First-principles data

vdW-DF2 run on atomic H adsorbed on the clean TiC(100) surface, at an adsorbate coverage of 0.82 per square nanometre finished: shortest bond from adsorbate H to surface C = 1.12 Å